PET-OMat-S (machine-learned potential) predicts that CsKAgSbCl$_{6}$ [F-43m] (remark: doubtful: the cell and its end members may not have kept one structure) has an energy of mixing from Cs2AgSbCl6 and K2AgSbCl6 in the Fm-3m structure of 0.924 meV/atom.